First-principles data

We ran LDA on the (110) surface of Ti2GaAl in Pmmm, No. 47 (9.3 Å film) (remark: doubtful: it includes the strain energy of another functional's geometry) and found that its E_surf is 1.92 J/m^2. When the (010) surface of monoclinic gallium(III) sulfide (9.8 Å film) is calculated with PBE, the E_surf is 0.41 J/m^2. When Fe2CoNi in Cm is calculated with SevenNet-0 (machine-learned potential), the bulk modulus is 110 GPa. We ran PBE on a slab model of the (110) surface of RuFe (about 8 Å thick, with Rh for the outermost Ru) and found that its mean NN distance is 2.542 angstrom, its vertical height h between the lowest and highest atoms is 6.521 angstrom and its distance from a substituent to the closest unsubstituted atom of the slab is 2.517 angstrom. We ran PET-MAD-S 1.6 (machine-learned potential) on the point defect Si_Al in In2AlAs3 in I-4m2, No. 119 (1 in 5) and found that its substitution energy E_sub is 1.28 eV. We ran PBE on WGeSi in Cmcm, No. 63 and found that its lattice constant a is 4.654 angstrom, its unit cell dimension b is 8.071 angstrom, its c-axis length is 4.648 angstrom, its crystal density is 10.82 g cm⁻³, its mean NN distance is 2.650 angstrom and its shortest nearest-neighbor distance is 2.649 angstrom. When the point defect V_O[0] (site 4 of 6) in InGa3O6 in Cm, No. 8 (30-atom cell, from the pure elements) is calculated with PBEsol, the formation energy E_f is 4.41 eV. We ran PW91 on a slab model of the (010) surface of TaWMo (about 14 Å thick (on the ordered crystal's own axes)) and found that its electronic DOS in a window of about ±0.2 eV centered on the Fermi energy is 0.652 states/eV per atom. When the (010) surface of PdCdO3 in Cc, No. 9 (7.1 Å film) is calculated with PBEsol, the electron work function is 6.24 eV. We ran HSE06 on Al2NP in P3m1, No. 156 and found that its calculated minimum vertical band gap is 0.262 eV. We ran rev-vdW-DF2 on Sn3PtSe8 in C2/m, No. 12 and found that its E_form is -0.37 eV/atom. When the (110) surface of Fe3MnPtNi in P4mm, No. 99 (5.4 Å film) is calculated with r2SCAN, the net magnetization is 2.35 μB per atom. When VReB4 in P-6m2 is calculated with MACE-MPA-0 (machine-learned potential), the E_form is -0.38 eV/atom. We ran PBE on the point defect V_O[0] (next to 1 W) in WMoO6 in P4mm, No. 99 (32-atom cell, from the pure elements) and found that its formation energy E_f is 3.13 eV. When PdNiGe2 in Pmn21 is calculated with PBE, the lowest q = 0 optical phonon frequency ν_opt (minus sign if imaginary) is 81.70 cm^-1. We ran PBEsol on the point defect Si_P in Al4PAs2Sb in Pmm2, No. 25 (1 in 4) and found that its lattice constant a is 4.059 angstrom, its unit cell dimension b is 8.148 angstrom, its c-axis length is 5.772 angstrom, its ⟨d_NN⟩ (dopant site, 4-fold coordination) is 2.421 angstrom and its change in average atomic volume is 0.714 %. We ran SevenNet-l3i5 (machine-learned potential) on the point defect V_N[0] in Cu4NH in P-42m, No. 111 (under +1.2% of biaxial strain in the (001) plane, 24-atom cell, from the pure elements) and found that its formation energy E_f is -1.98 eV. We ran PBE on the (10-10) surface of 4H-silicon carbide (5.4 Å film, hydrogen-capped) and found that its electron affinity (EA) is 1.94 eV. We ran rev-vdW-DF2 on a sheet of Hf2TiS6 in C2/m (2 layers) and found that its ionization energy is 6.30 eV. When a (111) film of Be2B (about 11 Å thick, with Mn for the outermost Be) is calculated with r2SCAN, the calculated band-gap energy is 0.00 eV. When Bi substituting for Te (site 3 of 3) in MoTaSTe3 in P3m1 (8.33% Bi) is calculated with PBE+D3(BJ) (remark: doubtful), the electronic DOS in a window of about ±0.4 eV centered on the Fermi energy is 0.559 states/eV per atom. When the (11-20) surface of Ge3C in P3m1, No. 156 (3.6 Å film) is calculated with LDA, the E_surf is 0.57 J/m^2. When the point defect As_S in Cd3SSe2 in P-3m1, No. 164 (1 in 4) is calculated with PBEsol, the lattice constant a is 3.940 angstrom, the c-axis length is 9.678 angstrom, the ⟨d_NN⟩ (dopant site, 6-fold coordination) is 2.754 angstrom and the change in average atomic volume is 0.877 %. When the point defect Bi_Ta in TaW2N3 in R32, No. 155 (under +2% of biaxial strain in the (0001) plane, 1 in 4) is calculated with PET-OMAD-S (machine-learned potential), the substitution energy E_sub is 6.31 eV.